Computed values

Task: estimate the rev-vdW-DF2 result for InGaS2 (R3m).
Answer: CBM effective mass 0.14 m_0

Q: What does r2SCAN give for Mg<sub>2</sub>SnS<sub>3</sub> (Immm) (remark: doubtful)?
A: The CBM effective mass is 0.28 m_0.

Task: estimate the PBE result for SnSi<sub>2</sub>O<sub>6</sub> (C222).
Answer: CBM effective mass 0.63 m_0

Q: What does rVV10 give for a two-dimensional (2D) nanosheet of 2H-tungsten ditelluride (4-layer) (remark: doubtful)?
A: The CBM effective mass is 0.47 m_0.

Q: What does WC give for GeSnSi4N8 (Pm)?
A: The CBM effective mass is 0.46 m_0.

Q: What does LDA give for a sheet of r-BN (R3m) (4 layers)?
A: The CBM effective mass is 0.50 m_0.

Task: estimate the LDA result for ScSiGeNbO8 (I-4m2).
Answer: CBM effective mass 2.09 m_0

Q: What does PBE give for NaLiCl<sub>2</sub> (P4/mmm)?
A: The CBM effective mass is 0.43 m_0.

Q: What does PBE give for Li<sub>2</sub>TaNbO<sub>6</sub> (R-3)?
A: The CBM effective mass is 0.63 m_0.

Q: What does PBE give for Ba<sub>4</sub>Hf<sub>2</sub>ZrPbO<sub>12</sub> (I4/mmm)?
A: The CBM effective mass is 0.56 m_0.

Task: estimate the PBEsol result for SnSiO<sub>4</sub> (P2<sub>1</sub>).
Answer: CBM effective mass 0.52 m_0

Q: What does LDA give for a two-dimensional (2D) nanosheet of Bi<sub>2</sub>Te<sub>2</sub>S (R-3m) (3-layer)?
A: The CBM effective mass is 0.07 m_0.

Q: What does r2SCAN give for beta-Sn3N4 (P63/m)?
A: The CBM effective mass is 0.11 m_0.

Q: What does PBE give for K<sub>4</sub>Na<sub>2</sub>Al<sub>2</sub>As<sub>3</sub>P (Cm)?
A: The CBM effective mass is 0.16 m_0.

Task: estimate the r2SCAN result for HfZrN<sub>2</sub>S (Cm).
Answer: CBM effective mass 0.60 m_0

Q: What does PBEsol give for Be<sub>3</sub>ZnO<sub>4</sub> (Amm2)?
A: The CBM effective mass is 0.46 m_0.